{"compound": "reaction Ta((CH3)3CN)(N(CH3)2)2(NH2)* + H* → Ta((CH3)3CN)(N(CH3)2)(NH2)* + HN(CH3)2* on N-terminated ε-TaN(10-11)", "method": "rev-vdW-DF2", "Ta-N separation at the saddle point for the dissociating bond [angstrom]": 2.90, "d_TS(N-H), forming bond [angstrom]": 1.26, "imaginary frequency of the transition state (magnitude, rigid slab) [cm-1]": 916, "net Bader charge of the adsorbate at the transition state [e]": -0.48, "ΔZPE‡ (forward) [eV]": -0.04}